DFT results

At the RPBE-D3(0) on r2SCAN+rVV10 geometries level, single H₂O molecule + free-standing graphene with an N-substituted divacancy (4 rim atoms replaced by N) (remark: r2SCAN+rVV10 missed its lab check on the few such cases measured; the molecule can also react with the sheet) shows an adsorption energy (in its physisorption well, negative if bound) of -0.450 eV. According to BEEF-vdW on rescaled rev-vdW-DF2 geometries, the boron atom adsorbed on the Si/Ti termination of TiSi(210) (axes b < c < a, 1.0 B atoms/nm², most stable site) (remark: the same calculation in rev-vdW-DF2 missed its lab check on pure metals) has an adsorption energy (B taken from gaseous BH3 minus 3/2 H2, negative if exothermic) of 0.70 eV.